crystal	system	method	remark	energy of the transition state relative to the neutral dangling bond alone, H2 in the gas and an electron at the conduction edge of Si [eV]	energy of the final state relative to the neutral dangling bond alone, H2 in the gas and an electron at the conduction edge of Si [eV]
a Si dangling bond (backed by two Si and one O) near the interface of HfSiO4 on Si(001)	0.7 Å into the Si from interface 1, the upper (001) face of Si against HfSiO4, total charge -1, reaction: Si-H + H in a bond of the channel → bare Si + H2	HISS	one path at one site in one model; the bonds that change differ from those named; the same calculation in HSE06 missed its lab check	0.66	0.32